DFT results

r²SCAN run on TiAl2 in Pmmn finished: lattice constant a = 3.084 Å, lattice constant b = 3.767 Å, lattice constant c = 8.454 Å, density = 3.444 g/cm³, mean distance to the nearest neighbour = 2.799 Å, shortest distance from Ti to its first shell of neighbours = 2.797 Å; vs observed: TiAl2 (I41/amd): density = 3.512 g/cm³ (X-ray density)
GGA-PBEsol run on SiSn in P3m1, -2.25% biaxial strain in the (0001) plane finished: calculated band gap = 0.3 eV
r²SCAN run on La2Sn2O7 pyrochlore, -1.5% uniaxial strain parallel to [110] finished: energy relative to the unstrained cell = 2.403 meV/atom, uniaxial stress, positive in tension = -3.490 GPa
GGA-PBEsol run on Y5Sc3As2P6 in R-3m finished: formation energy = -1.6 eV/atom
r²SCAN run on Ir4B in R-3m finished: density = 19.48 g/cm³, mean distance to the nearest neighbour = 2.198 Å, lattice constant a = 5.493 Å, lattice constant c = 15.26 Å, mean distance from the Ir site to its first shell of neighbours = 2.532 Å
PBEsol+SOC run on Fe5Pt4 in I4/mmm, spins ferromagnetic finished: density of states within about 0.4 eV of the Fermi level = 1.077 states/eV per atom, largest spin moment on one atom = 2.718 μB, largest orbital moment on one atom, in size = 0.077 μB
SevenNet-0 (machine-learned potential) run on RbLiHgSe2 in I-4m2 finished: shear modulus (Hill average) = 8.14 GPa, Young's modulus (Hill average) = 21.29 GPa, elastic constant C11 = 38.86 GPa, elastic constant C12 = 11.13 GPa, elastic constant C13 = 10.01 GPa, elastic constant C33 = 28.06 GPa
MN15-L run on NaMgYI6 in P312, lattice fixed to that of NaMgBiI6 finished: calculated band gap = 3.4 eV